| crystal | symmetry | lab value | theory | result |
|---|---|---|---|---|
| SbBO₄ | I4₁/a | - | r2SCAN | volume per atom 8.4 Å^3/atom |
| Li₂SrCaN₂ | P-4m2 | - | AFQMC on cohesion (against r²SCAN) | AFQMC correction to the cohesive energy -0.08 eV per atom |
| Li7Rh2Ga | Imma | - | HSE06 | calculated band gap 0.00 eV |
| TiFeCo2Al2 | I4/mmm | - | r2SCAN | ρ_calc 6.45 g/cm3; energy above the convex hull of competing phases 8 meV/atom; cohesive energy 4.81 eV per atom; density of states at the Fermi energy 0.14 per eV per atom |
| Cs₂SrCaBi₂ | P-4m2 | - | HSE06 | calculated minimum vertical gap between the valence and conduction bands 1.64 eV |
| Lu3InSe6 | P21/m | - | HSE06 | calculated minimum vertical gap between the valence and conduction bands 1.82 eV |
| Mn₂SnSe₃S | Amm2 | - | r2SCAN | energy above the convex hull of competing phases 38 meV/atom |
| arsenious sulfide | P6₃cm | As2S3 (amorphous, glass): band gap 2.5 eV | r²SCAN+rVV10 | calculated band gap 1.86 eV |
| NaYTe₂ | R-3m | - | HSE06 | calculated minimum vertical gap between the valence and conduction bands 2.98 eV |
| Os₉Zn₂B₈ | R3m | - | PBE | enthalpy of formation -0.17 eV per atom |
| YCoSn | P-62m | - | PBE | ρ_calc 7.44 g/cm3; energy above the convex hull of competing phases 36 meV/atom; cohesive energy 4.60 eV per atom; density of states at the Fermi energy 0.90 per eV per atom |
| La4Sb3 | I-43d | - | PBE | ρ_calc 6.67 g/cm3; energy above the convex hull of competing phases -14 meV/atom; cohesive energy 4.71 eV per atom; density of states at the Fermi energy 1.23 per eV per atom |
| KPd₂O₃ | R-3m | - | r2SCAN | net spin moment 0.00 μB per atom |
| NaGaTe2 | I4/mcm | - | HSE06 | calculated band gap 0.92 eV |
| Gd2Ir11B4 | C2/m | - | r2SCAN | net spin moment 0.82 μB per atom |
| Ti₃Nb₃Sn₂ | R32 | - | PBE | enthalpy of formation -0.24 eV per atom |